formula, symmetry, system, method, remark, result
amorphous ternary oxide containing gallium and zinc in a mole ratio of 1 to 5, -, metal with a share of the trapped electrons at interstitial H (charge -1; with two electrons trapped on metals), r2SCAN ΔSCF, not checked against measurements; a learned potential made the glass; most sites may ionize in a larger cell; most sites include a lasting rearrangement of the glass; most sites are probably less stable than at charge +1, "intersite spread in the chemical shift of the Zn 2p photoelectron binding energy (1σ, restricted to the 42 sites where that atom is Zn) 0.32 eV"
H₂O* on tmm-precovered Ru(0001) (2.9 tmm/nm²), -, "1.02 nm² cell, tmm: trimethylenemethane", optB88-vdW//rev-vdW-DF2, the same calculation in rev-vdW-DF2 missed its lab check on clean surfaces, Ead (negative = bound) -0.23 eV
interstitial Y in amorphous Ru₈₀P₂₀, -, "atom relaxed after insertion at the largest voids, unweighted mean over sites", r²SCAN, not checked against measurements; a learned potential made the glass; some hops end in hardly any well, "solution energy at the saddle point of the lowest-barrier hop, relative to bulk Y 1.58 eV"
β-Si₃N₄, P6₃/m, "Pt interstitial (Ptᵢ), direction-averaged, at a neutral defect density of 1e20 cm^-3", PBEsol (partly with r2SCAN force constants) + T-matrix and Boltzmann transport, the same calculation in r2SCAN missed its lab check; may not be converged in the phonon mesh; the change in the bonds probably reaches beyond the atoms calculated; this method makes the pure crystal's conductivity far too high, increase in inverse thermal conductivity at 300 K 6.2 m K/kW
aqueous-phase Si–Sb bond cleavage of SiF₃–SbH₂ by the OH⁻ anion (cluster model of Si doped with Sb), -, "with 3 extra explicit water molecules and 1 M etchant, via an associative route", ωB97M-V/SMD//B3LYP-D4, this method missed its lab check; the change with temperature is unreliable, Gibbs free energy of activation ΔG‡ at 80 °C for the greatest climb from the reactants or any previously reached minimum 44.4 kJ mol⁻¹; lg(k/s⁻¹) per bond from Eyring theory at 80 °C and c(etchant) = 1 mol/L 6.3
TaF₅* → TaF₄* + F* step on Al-terminated Al₃Ta(110) at a C₂H₅ precoverage of 2.9 nm⁻², -, simulation cell of 1.4 nm² in the surface plane, r2SCAN+rVV10//rev-vdW-DF2, this method puts whole depositions too far uphill, reaction energy with each species adsorbed separately -0.03 eV
monoclinic (P21/c) HfO2 with Sc on 6.25% of the cation sites and P on 6.25% of the cation sites, -, "stress-free, one quasi-random Hf28Sc2P2O64 cell", HSE, -, mean static dielectric constant at fixed strain 16.9; lowest principal static dielectric constant at constant strain 14.2; intermediate principal component of the static permittivity tensor (clamped) 16.2; highest principal static relative permittivity at constant strain 20.2
the reaction H2O* → OH* + H* on Rh(211) precovered with 1.7 acac per nm², -, "1.78 nm² cell, acac: acetylacetonate", r2SCAN+rVV10//rev-vdW-DF2, the same calculation in rev-vdW-DF2 missed its lab check on clean surfaces' barriers; any barrier to entering the layer is left out; the slab's lower magnetic state isn't used, "apparent activation barrier, referenced to the gas-phase reactant -0.07 eV"
cubic Y₂O₃, Ia3̄, "Y-site Sb (Sb_Y), charge +1, spin 1/2, on the Y site with 6 O at a mean 2.28 Å, about C3 symmetry, nucleus: Y with 6 O at 2.27 to 2.31 Å, 5.3 Å from the atom with the most spin, mean of 3 alike", PBEsol on HSE06 geometries, this charge is never the stable one; the isotropic part lacks core polarization, ⁸⁹Y Fermi contact coupling a_iso -2.00 MHz; Y-89 axial HFCC b (A∥ = a_iso + 2b) -0.06 MHz
"hydrogen transfer from cyclo[C(CH₃)(SiH)CHCHCHCH]* to the Sc/Si-terminated ScSi(010) surface (forming cyclo[C(CH₃)(Si)CHCHCHCH]* + H*, axes c < a < b)", -, -, optB88-vdW//rev-vdW-DF2, not checked against measurements, reaction energy with each species adsorbed separately -0.15 eV
ordered Hf₀.₅Zr₀.₅O₂, P2₁, "Zr-site Pd (Pd_Zr), chemically ordered alloy", r2SCAN with HSE06 band edges, a further charge may be stable, lowest stable net charge -4 e
formation of Mo(NH₂)(CO)₄* and CO* from Mo(NH₂)(CO)₅* on the Mo/N-terminated (001) facet of β-phase Mo₂N, -, -, RPBE//rev-vdW-DF2, "only an estimate, as no saddle converged", activation energy from the adsorbed reactant 0.13 eV